At the PET-OMat-S (machine-learned potential) level, VPd5Au2 [I4/mmm] shows a formation energy from the elements of -0.20 eV/atom.
At the rVV10 level, a two-dimensional crystal of ordered Hf<sub>0.8</sub>Zr<sub>0.2</sub>S<sub>0.8</sub>Se<sub>1.2</sub> [Cm, no. 8] (1 layer) shows a formation energy from the elements of -1.35 eV/atom.
According to hybrid DFT (HSE06), Sc<sub>3</sub>Ta<sub>2</sub>NbC<sub>6</sub> [C2/m, no. 12] (remark: doubtful: it includes the strain energy of another functional's geometry) has a formation energy from the elements of -0.81 eV/atom.
According to rev-vdW-DF2, W2VReTe8 [Imm2] has a formation energy from the elements of -0.10 eV/atom.